{"compound": "alpha-selenium dioxide", "method": "r2SCAN+rVV10", "net magnetic moment μ [Bohr magnetons per atom]": 0.00}